Computed values

Al6Re [Cmcm], 0.2 at.% excess Al
functional: r2SCAN + transition-state theory with r2SCAN vibrations
remark: this method missed its lab check on diffusion in compounds; a lower path may exist; may not be converged with the cell's size
Arrhenius activation energy at 300 °C of the net-transport (not tracer) diffusivity of whole formula units (along a): 4.24 eV
log10 of the net-transport (not tracer) diffusivity of whole formula units in cm²/s at 100 °C (along a): -58.7
log10 of the net-transport (not tracer) diffusivity of whole formula units in cm²/s at 300 °C (along a): -38.7
log10 of the net-transport (not tracer) diffusivity of whole formula units in cm²/s at 400 °C (along a): -33.1
prefactor of the net-transport (not tracer) diffusivity of whole formula units (along a): 0.04 cm²/s
activation volume of the net-transport (not tracer) diffusivity of whole formula units (along a): 0.46 atomic volumes